Simulation summary

Crystal	Symmetry	Method	Atomic volume [Å3/atom]
Cu2O7Sr2TlY	#123	r2SCAN+U	13